Calculated properties

GaIn2PSb2 (P3m1, trigonal) by LDA (remark: doubtful) → shear modulus (Hill average) 28.02 GPa, Young's modulus (Hill average) 71.91 GPa, elastic constant C11 95.87 GPa, elastic constant C12 37.40 GPa, elastic constant C13 30.76 GPa, elastic constant C33 108.3 GPa
Mn (Fm-3m, cubic) by SevenNet-0 (machine-learned potential) → shear modulus (Hill average) 44.70 GPa, Young's modulus (Hill average) 126.7 GPa, elastic constant C11 277.2 GPa, elastic constant C12 241.3 GPa, elastic constant C44 80.89 GPa; vs measured: Mn (I-43m): Young's modulus = 201.6 GPa (298 K); Mn (α, I-43m): shear modulus = 79.5 GPa
TaSbO5 (Amm2, orthorhombic) by MACE-MPA-0 (machine-learned potential) → shear modulus (Hill average) 78.62 GPa, Young's modulus (Hill average) 206.2 GPa, highest zone-centre vibration of the computed cell 892.7 cm⁻¹
In2PSb (P-4m2, tetragonal) by r²SCAN → shear modulus (Hill average) 26.60 GPa, Young's modulus (Hill average) 68.43 GPa, elastic constant C11 95.83 GPa, elastic constant C12 23.58 GPa, elastic constant C13 40.99 GPa, elastic constant C33 77.66 GPa
β-Si3N4 (P63/m) by non-SCC DFTB (tight binding) → shear modulus (Hill average) 106.3 GPa, Young's modulus (Hill average) 286.6 GPa, elastic constant C11 457.5 GPa, elastic constant C12 275.1 GPa, elastic constant C13 188.5 GPa, elastic constant C33 622.9 GPa; vs measured: shear modulus = 122 GPa (β, ceramic, hot-pressed, directional average), Young's modulus = 304 GPa (β, ceramic, sintered), C11 = 438 GPa (β, gas-pressure sintered polycrystal, single-crystal constants derived from X-ray elastic constants via Kröner model, X-ray diffraction), C12 = 195 GPa (β, single crystal), C13 = 120 GPa (β, single crystal, single-crystal grains in sintered ceramic), C33 = 574 GPa (β, single crystal)
In4PSb3 (Pmm2, orthorhombic) by PET-MAD-S 1.6 (machine-learned potential) → shear modulus (Hill average) 22.32 GPa, Young's modulus (Hill average) 57.83 GPa, Poisson's ratio (Hill average) 0.295, Vickers hardness (empirical estimate) 3.370 GPa, longitudinal speed of sound in a polycrystal 3.744 km/s, transverse speed of sound in a polycrystal 2.018 km/s
TaTi2NbSi8 (Amm2) by PET-OMAD-S (machine-learned potential) → shear modulus (Hill average) 88.89 GPa, Young's modulus (Hill average) 221.7 GPa
Cd5S3SeTe (Imm2) by Stillinger-Weber (force field) → shear modulus (Hill average) 32.44 GPa, Young's modulus (Hill average) 81.35 GPa
Sc2O2Te (I4/mmm, tetragonal) by RPBE → shear modulus (Hill average) 37.41 GPa, Young's modulus (Hill average) 97.56 GPa, elastic constant C11 195.2 GPa, elastic constant C12 53.47 GPa, elastic constant C13 33.40 GPa
Mo2Hf4CN5 (P-3m1, trigonal) by PET-OMAD-S (machine-learned potential) → shear modulus (Hill average) 131.6 GPa, Young's modulus (Hill average) 339.8 GPa, elastic constant C11 454.2 GPa, elastic constant C12 176.4 GPa, elastic constant C13 182.2 GPa, elastic constant C33 454.7 GPa
Ni4Co2FeMn (C2/m, monoclinic) by PET-OMat-S (machine-learned potential) → shear modulus (Hill average) 87.43 GPa, Young's modulus (Hill average) 226.3 GPa, Poisson's ratio (Hill average) 0.294, longitudinal speed of sound in a polycrystal 5.887 km/s, transverse speed of sound in a polycrystal 3.178 km/s, elastic Debye temperature 473.3 K
GaKSTe (R3m, rhombohedral) by PET-MAD-S 1.6+D3(BJ) (machine-learned potential) → shear modulus (Hill average) 15.96 GPa, Young's modulus (Hill average) 40.29 GPa, elastic constant C11 48.26 GPa, elastic constant C12 16.90 GPa, elastic constant C13 16.26 GPa, elastic constant C33 59.37 GPa
Hf2N2S (P63/mmc) by SevenNet-l3i5 (machine-learned potential) → shear modulus (Hill average) 62.54 GPa, Young's modulus (Hill average) 166.7 GPa, elastic constant C11 266.9 GPa, elastic constant C12 158.7 GPa, elastic constant C13 101.8 GPa, elastic constant C33 245.5 GPa
AlB2-type HfB2 (P6/mmm) by PET-MAD-S 1.6 (machine-learned potential) → shear modulus (Hill average) 208.1 GPa, Young's modulus (Hill average) 457.0 GPa, elastic constant C11 457.8 GPa, elastic constant C12 3.24 GPa, elastic constant C13 92.79 GPa, elastic constant C33 414.3 GPa; vs measured: shear modulus = 228 GPa, Young's modulus = 480 GPa (hexagonal)
zinc-blende AgBr by GGA-PBEsol → shear modulus (Hill average) 3.96 GPa, Young's modulus (Hill average) 11.46 GPa, energy relative to the rocksalt structure 6.23 meV/atom, Poisson's ratio (Hill average) 0.448, longitudinal speed of sound in a polycrystal 2.789 km/s, transverse speed of sound in a polycrystal 0.856 km/s; vs measured: AgBr (Fm-3m): Young's modulus = 24.7 GPa, longitudinal speed of sound = 3.06 km/s (low temperature, LA phonon velocity near zone centre); AgBr (rock salt, Fm-3m): shear modulus = 8.89 GPa (298 K, Hill average of single-crystal constants, ultrasonic pulse), Poisson's ratio = 0.398 (298 K, Hill average of single-crystal constants, ultrasonic pulse)
AlBP2 (R3m, rhombohedral) by LDA → shear modulus (Hill average) 76.26 GPa, Young's modulus (Hill average) 186.0 GPa, elastic constant C11 205.2 GPa, elastic constant C12 47.85 GPa, elastic constant C13 53.10 GPa
Hf4CN2 (I4/mmm, tetragonal) by SevenNet-0 (machine-learned potential) → shear modulus (Hill average) 84.20 GPa, Young's modulus (Hill average) 222.6 GPa, elastic constant C11 395.3 GPa, elastic constant C12 132.1 GPa, elastic constant C13 122.5 GPa, elastic constant C33 336.1 GPa
CdCaBr4 (C2/m, monoclinic) by PBEsol+D3 → shear modulus (Hill average) 12.16 GPa, Young's modulus (Hill average) 31.81 GPa
WMo3S8 (Pmm2) by PET-OMat-S+D3(BJ) (machine-learned potential) → shear modulus (Hill average) 36.81 GPa, Young's modulus (Hill average) 91.64 GPa, Poisson's ratio (Hill average) 0.245
Zn2SSe (P-4m2, tetragonal) by GGA-PBEsol → shear modulus (Hill average) 31.51 GPa, Young's modulus (Hill average) 82.48 GPa, elastic constant C11 122.7 GPa, elastic constant C12 34.48 GPa, elastic constant C13 58.85 GPa
V5CN4 (I4/m, tetragonal) by GFN1-xTB (tight binding) → shear modulus (Hill average) 78.79 GPa, Young's modulus (Hill average) 206.1 GPa, elastic constant C11 291.3 GPa, elastic constant C12 130.4 GPa, elastic constant C13 115.5 GPa, elastic constant C33 303.8 GPa
InBPAs (Ima2) by PET-OMat-S (machine-learned potential) → shear modulus (Hill average) 42.50 GPa, Young's modulus (Hill average) 108.8 GPa, highest zone-centre vibration of the computed cell 582.8 cm⁻¹, energy relative to the Pm order 0.034 meV/atom, Poisson's ratio (Hill average) 0.281, Vickers hardness (empirical estimate) 6.417 GPa
Hf3VO8 (C2/m) by SevenNet-l3i5 (machine-learned potential) → shear modulus (Hill average) 86.07 GPa, Young's modulus (Hill average) 227.4 GPa, Poisson's ratio (Hill average) 0.321, longitudinal speed of sound in a polycrystal 6.324 km/s, transverse speed of sound in a polycrystal 3.248 km/s, elastic Debye temperature 471.5 K
rock-salt MgSe (Fm-3m, cubic) by PET-MAD-S 1.6 (machine-learned potential) → shear modulus (Hill average) 46.78 GPa, Young's modulus (Hill average) 113.5 GPa, energy relative to the wurtzite structure 4.98 meV/atom, Poisson's ratio (Hill average) 0.213, longitudinal speed of sound in a polycrystal 5.543 km/s, transverse speed of sound in a polycrystal 3.346 km/s